Computed values

cleavage of hydrogen from surface-bound CNH$_{2}$, with CNH and H both staying adsorbed, on TaSi$_{2}$(10$\bar{1}$2) terminated by silicon by optB88-vdW//rev-vdW-DF2 (remark: the same calculation in rev-vdW-DF2 missed its lab check; the surface itself rearranges) -> E$_{a}$ from the adsorbed reactant 1.01 eV
N_O in amorphous In-Ga-Zn-O (In:Ga:Zn = 5:1:6), charge 0, with N bonded to Zn at 1.96 Å, Zn at 1.98 Å, Zn at 1.99 Å, In at 2.21 Å by r2SCAN meta-GGA (remark: a learned potential made the glass) -> Bader charge on that N atom -1.23 e
hydroxylated monoclinic ZrO2(-111), with 4.5 bridging OH per nm², carrying the product of O-H* + Ru(tmm)(CO)3 → O-Ru(CO)3(tmm·H)*, H2 adsorbed, 1.33 nm² supercell, gas pressure 10 Pa by transition-state theory on ωB97M-V//r²SCAN+rVV10 (remark: not checked against measurements) -> log10(equilibrium coverage) of the molecularly adsorbed species at 250 °C, as a fraction of sites and with reactions neglected -8.1
orthorhombic MoPt$_{2}$Si$_{3}$ [Pmc2$_{1}$, No. 26], r2SCAN-relaxed structure, a < c < b by r2SCAN meta-GGA -> ballistic conductance per unit area across the (111) plane 0.342 ×10¹⁵ S/m²
electron-induced heterolytic cleavage TaOBr → TaBr⁺ + O⁻ in the gas phase by B2GP-PLYP-D3(BJ)//ωB97X-D3(BJ) (remark: not checked against measurements; a ground state's spin is unsure) -> thermochemical threshold at 0 K 14.10 eV
tetragonal copper dialuminide [I4/mcm, No. 140], Cu$_{\mathrm{i}}$ by r²SCAN + dilute-defect thermodynamics (remark: not checked against measurements) -> low-T effective defect formation energy, E$_{f}$^eff, for the on-stoichiometry crystal 1.22 eV
amorphous In-Ga-Zn oxide (In:Ga:Zn = 2:1:1), O atom (bonded to 2 In and 1 Ga; 2.85 Å from the defect) at an O vacancy holding two H (charge 0; as two H on metals; the missing O was bonded to 1 In, 1 Ga and 2 Zn; nearest metals In at 1.9 Å, Ga at 2.0 Å, Zn at 2.1 Å, Zn at 2.2 Å and Zn at 3.6 Å) by HSE06 on r²SCAN geometries (remark: such values missed their lab check; a learned potential made the glass) -> oxygen-17 quadrupolar coupling C_Q 5.50 MHz
amorphous form of Ga$_{2}$O$_{3}$, O atom (neighbours Ga at 1.91 Å (which has 5 O), Ga at 2.02 Å (6 O), Ga at 2.33 Å (5 O); H at 0.996 Å; 1.0 Å from the defect) at interstitial H (charge 0; as a hydroxyl; nearest metals Ga at 2.1 Å, Ga at 2.5 Å, Ga at 2.6 Å, Ga at 3.0 Å and Ga at 3.0 Å) by HSE06 on r²SCAN geometries (remark: a learned potential made the glass; it may ionize in a larger cell; this form is never the stable one in HSE06) -> site-projected s spin magnetisation (PAW sphere) 0.014 electrons, p-orbital spin population in the atom's PAW sphere 0.054 electrons
In3AlAs4 [P-43m], Ti on In's site, an ordered alloy by DD-RSH-CAM -> shortest Ti–As bond length, q = 0 2.55 Å, Ti dopant offset from the lattice site at q = 0 0.01 Å
amorphous Si2N2O, reaction Si-N + NH3 → Si-NH2 + H-N of one molecule with one Si-N bond, at one 1.72 Å bond picked as typical, with the attacked Si bonded to 4 N, and the leaving N to 3 Si at angles of 118° and 128° to the bond by r²SCAN on r²SCAN+rVV10 geometries (remark: barely checked against measurements; a learned potential made the glass; probably about 0.2 eV too low, to judge by coupled cluster on molecules; the attacked bond doesn't fully break) -> E$_{TS}$ (vs. free gas + empty glass) 3.02 eV, barrier to reaction from the molecule's energetically most favourable state beside the bond 1.98 eV
a free-standing (010) film of 5 cation layers cut from monoclinic (P21/c) HfO2, bare by r²SCAN+rVV10 (remark: not checked against measurements; it may have no barrier to the lower form; only metastable) -> specific surface energy (mean of both faces) 2.17 J m-2, ΔE vs. bulk monoclinic (P21/c) 712.4 meV per cation, energy relative to the most stable structure found for this film 122 meV per cation, absolute vacuum-level difference between the two surfaces 0.07 eV
the gas-phase ligand exchange Co(CH2CHCH2)(CO)3 + Al(CH3)2Cl → CoCl(CO)3 + Al(CH2CHCH2)(CH3)2 by ωB97M-V//ωB97X-D3(BJ) (remark: not checked against measurements) -> ΔH of reaction at 298 K 74.2 kJ/mol, molar Gibbs energy change on reaction at 100 °C and a pressure of 1 bar 58.8 kJ/mol, molar Gibbs energy change on reaction at 200 °C and a pressure of 1 bar 54.6 kJ/mol, molar Gibbs energy change on reaction at 300 °C and a pressure of 1 bar 50.2 kJ/mol, molar Gibbs energy change on reaction at 400 °C and a pressure of 1 bar 45.8 kJ/mol
gas-phase dissociative electron attachment e⁻ + CNMe → CH2NC + H⁻, parent molecule: methyl isocyanide by ωB97M-V//ωB97X-D3(BJ) (remark: not checked against measurements) -> thermochemical threshold at 0 K 3.27 eV
cubic elemental silicon [Fd$\bar{3}$m, No. 227], cleavage fracture on a (111) plane decorated with C_Si substitutional defects, Γ_C = 1.95 nm⁻² (1 per 4 primitive 2D cells), cell charge q = 0, cleavage between atomic planes spaced by 2.36 Å, pre-cleavage state with C in the host by r2SCAN meta-GGA -> C Bader charge -2.23 e, minimum C-Si distance 1.982 Å, length increase ΔL perpendicular to the sheet -0.22 Å
bare WC(0001), ending in W, reaction SiMe3(NMe2) → C5H14NSi* + H* (by C-H scission; SiMe3(NMe2) = (dimethylamino)trimethylsilane), 0.88 nm² periodic slab model by r²SCAN+rVV10 -> d$_{TS}$(C–H) of the bond cleaved in the reaction 1.44 Å, lower limit on the imaginary-mode wavenumber at the TS 1022 1/cm, ZPE(TS) − ZPE(separated reactants) -0.12 eV
CF$_{3}$COOH adsorbed on dehydrated a-SiO$_{2}$ with strained, exposed Si sites and a free OH density of 1.4 nm⁻², undissociated, 0.69 molecules/nm² by rev-vdW-DF2//r²SCAN+rVV10 (remark: the same calculation in r2SCAN+rVV10 missed its lab check; one small patch, and a learned potential made the glass; the surface is metastable, as it has a lower form; at best metastable, as a reacted form is lower in r2SCAN+rVV10) -> adsorption energy, negative when adsorption is favourable -0.90 eV